DFT results

rSCAN run on ordered Sn0.5Ge0.25Si0.25 in Cm, (0 1 0) face, d_slab = 11.0 Å (remark: doubtful: it includes the strain energy of another functional's geometry) finished: surface energy = 0.5 J/m²
LDA run on MgO (magnesia), (0 0 1) face, d_slab = 10.4 Å finished: surface energy = 1.2 J/m² [experimental value: surface energy 1.15 J/m² ((001) face, extrapolated to 0 K)]
MACE-MPA-0 (machine-learned potential) run on Li2O in Fm-3m, (111) surface, 10.6 Å film finished: surface energy = 0.4 J/m²
PBE run on Zn2As3I in C2/c, (0 0 1) face, d_slab = 3.9 Å finished: surface energy = 0.3 J/m²
PBEsol run on CaZrO3 (calcium zirconium oxide) in P3m1, (11-20) face, d_slab = 5.3 Å (remark: doubtful: it includes the strain energy of another functional's geometry) finished: surface energy = 1.2 J/m²
r2SCAN run on ordered Hf0.5Ti0.5O2 in C2/m, (0 0 1) face, d_slab = 12.9 Å (remark: doubtful: it includes the strain energy of another functional's geometry) finished: surface energy = 0.7 J/m²
r2SCAN run on TiGeSi in F222, (1 1 0) face, d_slab = 6.3 Å finished: surface energy = 1.6 J/m²
PBE run on CrSe in P63/mmc, (11-20) surface, 3.7 Å film (remark: not the ground state; doubtful: it includes the strain energy of another functional's geometry) finished: surface energy = 0.3 J/m²
PBEsol run on ordered CoGe0.5Si0.5 in P2_1, (1 0 0) face, d_slab = 8.9 Å finished: surface energy = 1.8 J/m²
LDA run on FeB4 in Pnnm, (001) surface, 7.5 Å film (remark: doubtful: it includes the strain energy of another functional's geometry) finished: surface energy = 2.8 J/m²
PBE run on ScAuGe in P4/nmm, (100) surface, 7.1 Å film finished: surface energy = 0.8 J/m²
PBE run on MgHf2O5 in Cmcm, (0 0 1) face, d_slab = 5.2 Å finished: surface energy = 1.7 J/m²
ADP (force field) run on ZrNb2 in Fmmm, (0 1 0) face, d_slab = 19.7 Å finished: surface energy = 1.2 J/m²
PET-MAD-S 1.6 (machine-learned potential) run on Al6As5P in P31m, (10-10) face, d_slab = 18.1 Å finished: surface energy = 0.8 J/m²
r2SCAN run on CoPt2Ni2 in Imm2, (010) surface, 7.2 Å film (remark: doubtful: it includes the strain energy of another functional's geometry) finished: surface energy = 2.1 J/m²
PBEsol run on chalcopyrite cadmium germanium arsenide, (1 1 0) face, d_slab = 4.2 Å finished: surface energy = 0.5 J/m²
PBEsol run on MoPt2-type VPt2, (0 1 0) face, d_slab = 5.7 Å finished: surface energy = 3.1 J/m²
r2SCAN run on ThCr2Si2-type BaRu2As2 in I4/mmm, (1 0 1) face, d_slab = 11.9 Å (remark: doubtful: it includes the strain energy of another functional's geometry) finished: surface energy = 1.3 J/m²
PBE run on AlBN2 in P3m1, (11-20) face, d_slab = 7.1 Å finished: surface energy = 0.7 J/m²
PBEsol run on Pd (palladium), (1 1 1) face, d_slab = 4.5 Å finished: surface energy = 1.7 J/m² [experimental value: Pd (fcc, Fm-3m): mean surface energy 2.1 J/m²]
PW91 run on rutile zinc difluoride in P4_2/mnm, (0 0 1) face, d_slab = 7.9 Å (remark: doubtful: it includes the strain energy of another functional's geometry) finished: surface energy = 0.7 J/m²
PET-OMat-S (machine-learned potential) run on BaS2 (barium disulfide) in Cmcm, (0 0 1) face, d_slab = 6.0 Å finished: surface energy = 0.3 J/m²
PBEsol run on Ta2WMo2 in Fmmm, (0 1 0) face, d_slab = 6.8 Å finished: surface energy = 3.1 J/m²
PET-MAD-S 1.6 (machine-learned potential) run on hcp magnesium metal in P6_3/mmc, (0001) face, d_slab = 20.6 Å finished: surface energy = 0.6 J/m² [experimental value: Mg (P63/mmc): mean surface energy 0.79 J/m²]